{"compound": "a-InGaZnO4 (low density, 5.24 g/cc)", "system": "Zn atom (bonded to 4 O; 3.24 Å from the defect) at an O vacancy holding one H (charge +1; as H on metal; the missing O was bonded to 2 In and 2 Zn; nearest metals In at 2.2 Å, Zn at 2.3 Å, Zn at 3.2 Å, In at 3.3 Å and Ga at 3.5 Å)", "method": "r2SCAN", "remark": "such values missed their lab check; a learned potential made the glass; includes a lasting rearrangement of the glass; the sign means little, as η is near 1", "⁶⁷Zn NMR quadrupolar coupling parameter C_Q [MHz]": 30.5, "ηQ": 0.96}